Q: What does PBE+D3(BJ) give for a 2D sheet of HfSTe (space group No. 156) (4-layer stack) (remark: doubtful: the differences between the cells may be largely numerical noise or rounding)?
A: The density of states N(E) averaged over approximately EF ± 0.2 eV is 0.220 states/eV per atom.

Q: What does GGA-PBEsol give for Bi2Tl (11-20) (space group No. 191) (14.4 Å slab) (remark: doubtful)?
A: The density of states N(E) averaged over approximately EF ± 0.2 eV is 0.439 states/eV per atom.

Task: estimate the r²SCAN+SOC result for NiPtSi2 (010) (space group No. 26) (5.9 Å slab).
Answer: density of states N(E) averaged over approximately EF ± 0.2 eV 0.612 states/eV per atom

Q: What does r²SCAN give for ε-HfH2 (space group No. 139)?
A: The density of states N(E) averaged over approximately EF ± 0.2 eV is 0.154 states/eV per atom.

Task: estimate the vdW-DF2 result for the (11-20) surface of VTiCN (space group R3m) (7.3 Å film).
Answer: density of states N(E) averaged over approximately EF ± 0.2 eV 0.565 states/eV per atom

Q: What does r²SCAN give for the (0001) surface of Sc3Al (space group P63/mmc) (9.9 Å film)?
A: The density of states N(E) averaged over approximately EF ± 0.2 eV is 1.445 states/eV per atom.

Q: What does GGA-PBE give for MoTi3N2 (010) (space group No. 44) (4.2 Å slab)?
A: The density of states N(E) averaged over approximately EF ± 0.2 eV is 0.970 states/eV per atom.

Q: What does r²SCAN give for V3B2 (100) (space group No. 127) (11.4 Å slab)?
A: The density of states N(E) averaged over approximately EF ± 0.2 eV is 0.558 states/eV per atom.

Q: What does GGA-PBEsol give for RuTa (11-20) (space group No. 166) (7.3 Å slab)?
A: The density of states N(E) averaged over approximately EF ± 0.2 eV is 1.203 states/eV per atom.

Task: estimate the vdW-DF-cx result for the (111) face of awaruite (FeNi3) (8.2 Å slab).
Answer: density of states N(E) averaged over approximately EF ± 0.2 eV 0.869 states/eV per atom, degree of spin polarisation around EF -67.87 % and maximum site-projected spin moment 2.915 Bohr magnetons

Task: estimate the PW91 result for the (010) surface of WMoGeSi3 (space group Amm2) (4.6 Å film).
Answer: density of states N(E) averaged over approximately EF ± 0.2 eV 0.664 states/eV per atom

Task: estimate the optB88-vdW result for a sheet of TiSnS4 (space group C2/m) (1 layer).
Answer: density of states N(E) averaged over approximately EF ± 0.2 eV 0.172 states/eV per atom